Simulation summary

monoclinic ZrO2, nearest-neighbor Ta_{Zr}–Cl_{O} pair, charge +1, spin 1/2, on the O site with 3 Zr at a mean 2.09 Å, about C1 symmetry, nucleus: Zr with 7 O at 2.04 to 2.32 Å, 4.0 Å from the atom with the most spin by DD-PBE0 on HSE06 geometries (remark: hardly checked against measurements for such a metal; the isotropic part lacks core polarization) → axial hyperfine parameter b of ⁹¹Zr (defined by A∥ = a + 2b) 0.65 MHz
ordered Hf0.5Zr0.5O2 (space group Pc), nearest-neighbor N_{O}–La_{Hf} pair, polar orthorhombic phase, Hf and Zr in alternate (001) planes, charge +1, spin 1/2, on the O site with 2 Hf and 2 Zr at a mean 2.19 Å, about C1 symmetry, nucleus: Zr with 7 O at 2.00 to 2.38 Å and 1 N at 2.15 Å, 2.15 Å from the atom with the most spin by PBEsol on HSE06 geometries (remark: this charge is never the stable one; the isotropic part lacks core polarization) → axial hyperfine parameter b of ⁹¹Zr (defined by A∥ = a + 2b) -0.47 MHz